Simulation summary

Bi3In2Ba3Sb [Cm, monoclinic] was studied in MACE-MPA-0 (machine-learned potential), where its average volume per atom equals 38.6 A^3/atom.

beta-CrRbCl3 [C2/m, monoclinic] was studied in PBEsol (remark: not the ground state), where its average volume per atom equals 25.8 A^3/atom.

Within optB88-vdW, BiIn2LiSeS [Imm2, orthorhombic] is found to have an average volume per atom of 29.6 A^3/atom.

Within HSE06, MgSc5Cu4Ni2 [Cm] is found to have an average volume per atom of 16.6 A^3/atom.

SnSe5 [C2/m, monoclinic] was studied in r2SCAN+D3(BJ), where its average volume per atom equals 25.3 A^3/atom.

Within PBEsol+SOC, AlPtHf [P-62m, hexagonal] is found to have an average volume per atom of 17.1 A^3/atom.

Within r2SCAN, Mg3ZnN [Pm-3m] is found to have an average volume per atom of 15.4 A^3/atom.

Cd3BeTe4 [I-42m, tetragonal] was studied in MACE-MPA-0 (machine-learned potential), where its average volume per atom equals 32.7 A^3/atom.